1. (102) Pd<sub>3</sub>SeS<sub>2</sub> surface in P4<sub>2</sub>/mmc: r2SCAN+rVV10 γ<sub>surf</sub> 0.93 J/m²
2. CsRbHfO₃ in P2₁/m, temperature: 300: hybrid DFT (HSE06) BTE-calculated κ<sub>latt</sub> in the direction of easiest heat flow at room temperature (DFT-HSE06) 2.15 W/m-K, directionally averaged lattice thermal conductivity κ<sub>L</sub> of the isotopically pure crystal at room temperature from the HSE06 phonon BTE 1.21 W/m-K, proportion of heat-carrying phonon scattering due to 4-phonon interactions at room temperature (Peierls-Boltzmann equation, HSE06 hybrid functional) 21.0 %, thermal-conductivity-weighted median phonon mean free path at room temperature from HSE06 BTE calculations 2.7 nm, 300 K lattice thermal conductivity (LTC) along a from the Peierls–Boltzmann equation using HSE06 0.70 W/m-K, b-axis lattice thermal conductivity at room temperature (HSE06, phonon BTE) 2.15 W/m-K
3. Ga<sub>3</sub>AlTeSe<sub>3</sub> in Cm: TASK calculated difference between the minimum direct gap and the fundamental gap with the TASK functional 0.00 eV
4. NaHTe in P2<sub>1</sub>/m: Meep, on r2SCAN+rVV10 with the gap of HSE06 wire-grid extinction ratio (ER) at λ = 193 nm 34.9 dB, wire-grid polarizer transmittance at 193 nm 27 %
5. Li<sub>2</sub>MgB<sub>2</sub> in R-3m, spin-orbit: if heavy: isotropic Eliashberg theory in r2SCAN superconducting critical temperature T<sub>c</sub> from the isotropic Eliashberg equations 1.7 K
6. GaZrNbO<sub>6</sub> in I-4: DFT (r2SCAN) formation energy -2.90 eV per atom
7. CsK<sub>2</sub>P in Fm-3m: r2SCAN+rVV10 formation energy -0.36 eV per atom
8. (01-12) α-AlF<sub>3</sub> surface: DFT (r2SCAN) VBM depth below vacuum 10.03 eV